Simulation summary

BN, freestanding sheet, parallel bilayer, N-on-B stacking by hybrid DFT (HSE06) (remark: doubtful: the step to a band edge, which was taken from another method's bands, may not hold here) => ionization energy 6.50 eV
BiSbTe$_3$, freestanding sheet, two monolayers stacked with a 180° twist, tellurium above antimony by DFT (LDA) => ionization energy 5.09 eV
InGaSTe, freestanding sheet, parallel bilayer, S-on-Ga stacking by r2SCAN+D3(BJ)-ATM (remark: doubtful) => ionization energy 4.90 eV
In2SeS, sheet by r2SCAN+D3(BJ) (remark: doubtful) => ionization energy 6.35 eV
MoSeTe, sheet by hybrid DFT (HSE06) (remark: doubtful) => ionization energy 5.12 eV
MoS$_2$, freestanding sheet, parallel bilayer, S-on-S stacking by hybrid DFT (HSE06) => ionization energy 6.16 eV
Ga$_2$SeS, freestanding sheet, parallel bilayer, S-on-Se stacking by HSE06@PBE (remark: doubtful) => ionization energy 5.97 eV